1. intermetallic Ba4MgCdSn2 (space group R-3m): GGA-PBE (remark: without LO-TO splitting) highest Γ-point phonon frequency 139 cm-1
2. intermetallic BaAlSn (space group P-6m2), constrained to the BaAlGe lattice: r²SCAN (remark: without LO-TO splitting) highest Γ-point phonon frequency 405 cm-1